Simulation summary

* La2Ag2SbP in P-6m2: PET-OMat-S (machine-learned potential) (remark: without LO-TO splitting) ω_max(Γ) 206 cm⁻¹
* SrMgZnGa2 in I-4m2, under 2 GPa: r²SCAN relative volume variation -3.571 %
* Lu2Zn2Al4SiGe in Amm2: HSE computed VBM–CBM gap 0.00 eV
* PbMn2I6 in C2/m: r²SCAN+rVV10 ΔH_f -1.05 eV/atom
* diniobium nitride in R-3m: HSE (remark: without LO-TO splitting) ω_max(Γ) 546 cm⁻¹
* TaNb2AlB8 in P6/mmm: GGA-PBEsol (remark: without LO-TO splitting) ω_max(Γ) 866 cm⁻¹
* InAl2SbAs2 in P3m1: LDA shear sound speed (polycrystalline) 2.634 km/s, Debye temperature derived from elastic moduli 295.3 K
* copper(III) fluoride in P6_322, (10-10) biaxial strain, ε = -2%: HSE computed E_g^dir 0.400 eV, strain energy -58.73 meV per atom, direction-averaged in-plane stress σ_ip (positive for tension) -1.504 GPa
* In5Ga2P7 in R3m: GGA-PBEsol directional harmonic mean hole mass ⟨1/m_h*⟩⁻¹ 0.154 m₀, G_VRH 35.75 GPa, modulus of elasticity (Hill average) 91.69 GPa, single-crystal elastic constant C11 122.9 GPa, single-crystal elastic constant C12 45.12 GPa
* AcLuO2Se in C2/m: GGA-PBEsol incompressibility 102 GPa
* tungsten digermanide in I4/mmm: SevenNet-l3i5 (machine-learned potential) cell volume per atom 15.4 Å³/atom
* CaRuZn2 in P4/mmm: GGA-PBEsol orientationally averaged ρλ figure of merit 20.71 10⁻¹⁶ Ω m², basal-plane resistivity scaling figure of merit (ρ_0λ) 18.25 10⁻¹⁶ Ω m², ρ_0 × λ (∥ c) 28.34 10⁻¹⁶ Ω m², isotropic Poisson ratio (VRH) 0.293